DFT results

Calculations on NbScSi(001) surface (P4/nmm, No. 129) (thickness t = 14.6 Å) with GGA-PBEsol yield a density of states within about 0.2 eV of the Fermi energy of 0.847 states/eV per atom.